Computed values

reaction Hf(CH3)2Cp2* → Hf(CH2)(CH3)Cp2* + H* on Si-terminated HfSi(210) (axes b < c < a) by RPBE//rev-vdW-DF2 → activation barrier from the adsorbed reactant 1.21 eV, energy of the transition state relative to the gas-phase reactant 1.25 eV